- LaYAsSb (R3m), (11-20) surface, 8.6 Å film: DFT-PBEsol vacuum work function 3.71 eV